Crystal  Symmetry  Case  Functional  Remark  Result
MgRh2Si  P4/mmm  -  LDA  -  electronic DOS in a window of about ±0.4 eV centered on the Fermi energy 0.352 states/eV per atom
InAgZr₆  Pm3̄, cubic  -  PBEsol  -  electronic DOS in a window of about ±0.4 eV centered on the Fermi energy 0.956 states/eV per atom
La2Pd2O5  P42/m  (101) surface, 8.5 Å film  r2SCAN  -  calculated lowest direct band-gap energy E_dir 1.020 eV
LaHCl₂  R3m, rhombohedral  freestanding sheet, 3L  rev-vdW-DF2  doubtful  electron affinity χ 3.69 eV
Sr2AuCu  P21/m  (100) surface, 11.5 Å film  PBEsol  -  WF 2.99 eV
Ga₂Mg₆Sr  P4/mmm, tetragonal  indium on the magnesium site (site 1 of 3), sublattice concentration 1/24  HSE06  -  electronic DOS in a window of about ±0.4 eV centered on the Fermi energy 0.325 states/eV per atom
Ag₂Pt₃  I4/mmm, tetragonal  -  EAM (force field)  -  V/N 15.6 Å³/atom
InPd₂Ti  P6₃/mmc, hexagonal  (101̄0) surface plane, 7.6-Å-thick slab  PBEsol  -  surface energy σ 1.80 J m-2
Zr3Pt3ZnAl2  Amm2  (010) surface, 12.2 Å film  r2SCAN+SOC  -  electronic DOS in a window of about ±0.2 eV centered on the Fermi energy 0.592 states/eV per atom
SnSr₂O₄  P4₂/ncm, tetragonal  titanium on the tin site, sublattice concentration 1/4  r2SCAN+rVV10  -  substitution energy -4.73 eV
chalcopyrite InAgTe₂  -  hafnium on the silver site, sublattice concentration 1/10  r2SCAN+D3(BJ)  doubtful  substitution energy 1.36 eV
Pt₂SnSSe₅  P3m1, trigonal  neutral sulfur-site vacancy, relative to the pure elements, supercell of 36 atoms  MACE-MPA-0+D3(BJ) (machine-learned potential)  -  defect formation energy 1.77 eV